Simulation summary

formula & case & theory & remark & ⁷¹Ga C_Q [MHz] \\
\hline
low-density amorphous InGaZnO$_4$ (4.75 g/cm³) & Ga atom (bonded to 4 O; 3.26 Å from the defect) at interstitial H (charge -1; as a hydroxyl; nearest metals In at 2.5 Å, Zn at 2.5 Å, In at 2.8 Å, Ga at 2.9 Å and In at 3.0 Å) & HSE06 on r2SCAN geometries & such values missed their lab check; a learned potential made the glass; metals trap two of the electrons, and in HSE06 such forms are almost never as stable as charge +1 & 11.4 \\